Ru7Co [P-6m2] / MACE-MPA-0 (machine-learned potential) / ΔH_f: 0.05 eV atom⁻¹
orthorhombic HfCoGa2 [Cmcm] / SevenNet-0 (machine-learned potential) / ΔH_f: -0.48 eV atom⁻¹
tetragonal MoRu4Al3 [P4/mmm] / r2SCAN meta-GGA / ΔH_f: -0.64 eV atom⁻¹
monoclinic SnMoSe4 [Cm] / r2SCAN+rVV10 / ΔH_f: -0.30 eV atom⁻¹
rhombohedral MgAlGaHfO6 [R3] / MACE-MPA-0 (machine-learned potential) / ΔH_f: -2.91 eV atom⁻¹
orthorhombic ordered InP0.5Sb0.5 [Pmc2_1] / DFT (PBEsol) / ΔH_f: -0.10 eV atom⁻¹
trigonal Hf3ScP4 [P3m1] / BEEF-vdW / ΔH_f: -1.32 eV atom⁻¹
tetragonal La2CrCu3P4 [P-4m2] / MACE-MPA-0 (machine-learned potential) / ΔH_f: -0.67 eV atom⁻¹
Nb6FeSn2 [P-62m] / r2SCAN+rVV10 / ΔH_f: -0.09 eV atom⁻¹
tetragonal Ta2Cr3 [I4/mmm] / DFT-LDA (remark: doubtful: it includes the strain energy of another functional's geometry) / ΔH_f: 0.02 eV atom⁻¹
rhombohedral CsVCl6 [R-3m] / r2SCAN meta-GGA / ΔH_f: -1.50 eV atom⁻¹
monoclinic Ag2CdSnSe2Te2 [C2] / DFT (PBEsol) / ΔH_f: -0.22 eV atom⁻¹
tetragonal InAl4N4As [I-4] / r2SCAN meta-GGA / ΔH_f: -0.99 eV atom⁻¹
tetragonal ZrIr2Si2 [I4/mmm] / SevenNet-l3i5 (machine-learned potential) / ΔH_f: -0.95 eV atom⁻¹
Ta2RhTe6 [C2/m] / r2SCAN+rVV10 / ΔH_f: -0.39 eV atom⁻¹
Zn8Te3Se5 [Cm] / rVV10 / ΔH_f: -0.46 eV atom⁻¹
cubic BaSrCrNbO6 [F-43m], FM ordering / RPA@r2SCAN / ΔH_f: -3.01 eV atom⁻¹
monoclinic Mg5Y [C2/m] / BEEF-vdW / ΔH_f: -0.02 eV atom⁻¹
monoclinic Ag2SnSbS4 [P2/m] / rMS-RPBEl (remark: doubtful: it includes the strain energy of another functional's geometry) / ΔH_f: -0.07 eV atom⁻¹
orthorhombic Ag7Cu [Cmmm] / AM05 (remark: doubtful: it includes the strain energy of another functional's geometry) / ΔH_f: 0.04 eV atom⁻¹
Sc2RuPd [Fm-3m] / rSCAN (remark: doubtful: it includes the strain energy of another functional's geometry) / ΔH_f: -0.82 eV atom⁻¹
hexagonal Hf6RhGa2 [P-62m] / r2SCAN meta-GGA / ΔH_f: -0.51 eV atom⁻¹
monoclinic Pd2NiSi4 [C2/m] / rev-vdW-DF2 (remark: doubtful: it includes the strain energy of another functional's geometry) / ΔH_f: -0.31 eV atom⁻¹
Li2CuTaS4 [Pc] / DFT (PBEsol) / ΔH_f: -0.96 eV atom⁻¹
orthorhombic Ga4N3P [Amm2] / HSE06 hybrid DFT (remark: doubtful: it includes the strain energy of another functional's geometry) / ΔH_f: -0.32 eV atom⁻¹
rhombohedral Bi2RuFeO6 [R-3m] / DFT (PBEsol) / ΔH_f: -1.03 eV atom⁻¹
tetragonal RbKSc2Sb2O [I4mm] / revTPSS (remark: doubtful: it includes the strain energy of another functional's geometry) / ΔH_f: -1.39 eV atom⁻¹
PtCoNi14 [Amm2] / HSE06 hybrid DFT (remark: doubtful: it includes the strain energy of another functional's geometry) / ΔH_f: -0.16 eV atom⁻¹
Ti3Pt2Cu2Al [Pmm2] / DFT (PBEsol) / ΔH_f: -0.51 eV atom⁻¹
triclinic H2AlCl5 [P1] / rev-vdW-DF2 / ΔH_f: -1.10 eV atom⁻¹
cubic Rb3CrH6 [Fm-3m] / DFT (PBEsol) / ΔH_f: -0.17 eV atom⁻¹
tetragonal Sr2TaPt4Si3 [P-4m2] / r2SCAN+SOC / ΔH_f: -0.86 eV atom⁻¹